Simulation summary

At the RPBE ΔSCF on r2SCAN+rVV10 geometries level, an F atom (bonded to Ta) of intact adsorbed TaF5 on pristine TiN (100) facet (0.86 nm⁻² coverage) (remark: not checked against measurements) shows a ΔEB(F 1s) + Φ(adsorbate-free surface), relative to the average over 5 F bonded to Ta in gaseous TaF₅ of -5.38 eV. According to RPBE on rescaled rev-vdW-DF2 geometries, atomic oxygen incorporated interstitially just below the (101̄1)-oriented Ru surface (O coverage 15.1 atoms/nm² (10 per cell), most weakly bound atom at its most stable subsurface site within 2.15 Å of the surface, the rest staying adsorbed) (remark: the same calculation in rev-vdW-DF2 missed its lab check on pure metals) has an energy relative to adsorbed O of 1.21 eV. According to HSE, the Pt_{Al} defect in Al₃InP₄ in P4̄3m (chemically ordered alloy) has a nearest-neighbour distance dNN of Pt (neighbour: P), charge -2 of 2.36 Å and a platinum displacement from the lattice site in the -2 charge state of 0.02 Å. According to HSE06 on r2SCAN+rVV10 geometries, Be/Si co-doped rocksalt AlN with 16.7% Be and 16.7% Si on the cation sites (σ = 0, single SQS configuration, Al₃₂Be₈Si₈N₄₈) (remark: the same calculation in r2SCAN+rVV10 missed its lab check) has a total energy relative to the wurtzite structure of 448.4 meV per formula unit. According to TASK, Ga_As near the interface of Al₂O₃-capped, cation-terminated In₀.₅Ga₀.₅As(001) (within the In₀.₅Ga₀.₅As layer, 4.7 Å from its lower (001) face (cation-terminated) adjoining Al₂O₃ at interface 2, first shell 2 Ga + 2 In) (remark: one site in one model; not converged with the cell's size; the same calculation in HSE06 missed its lab check) has a defect transition level (0/-1) above EV of In₀.₅Ga₀.₅As of 0.22 eV. At the PBEsol on HSE06 geometries level, a Si vacancy (charge +1; spin moment 1 μB; 3.8 Å into the 4H-SiC from the interface at the C face (000-1) of 4H-SiC; nearest its centre are C at 0.5 Å, C at 1.7 Å and C at 1.7 Å) in a stack of SiO₂/4H-SiC (polar faces) (remark: atoms' shifts narrowly missed their lab check; one small model of the interface; atoms move off their sites) shows a defect-induced ΔEB(Si 2p) (initial state, averaged over 2 atoms 3.1 Å from the defect center, higher of 2 distinct values there) of 0.94 eV, an initial-state ΔBE(Si 2p) due to the defect (single atom, lower ΔBE of 2 site types 3.2 Å from defect center) of 0.23 eV, a defect-induced Si 2p core-level binding energy shift (initial-state approximation, single atom at 3.2 Å from the defect centre, higher-valued of 2 groups there) of 0.93 eV and an initial-state C 1s binding energy shift due to the defect, for a single atom 3.5 Å from the defect centre of 0.67 eV. At the HSE06 ΔSCF level, an O atom (bonded to 1 Ga at 1.86 Å and 3 Zn at 2.00 to 2.11 Å; 3.3 Å from the defect's centre; 4.2 Å into the amorphous InGaZn4O7 from the interface) at an O vacancy (charge +2; 1.0 Å into the amorphous InGaZn4O7 from the interface) in a stack of a-Al₂O₃/a-InGaZn₄O₇ stack (remark: atoms' shifts narrowly missed their lab check; one small model of the interface; includes a wider rearrangement of the stack) shows an O 1s core-electron binding energy shift (ΔCEBE), zeroed at the interior average of the amorphous InGaZn₄O₇ film without the defect of 0.54 eV. According to r²SCAN, As diffusion along the Σ11 symmetric tilt grain boundary of fcc Ir with boundary plane (113) and tilt axis [11̄0] (remark: this method missed its lab check) has an energy penalty for substitutional occupancy by As relative to its most stable state there of 0.00 eV and a ΔE(As_Ir–V_Ir) vs. the lowest-energy As configuration there of 0.67 eV.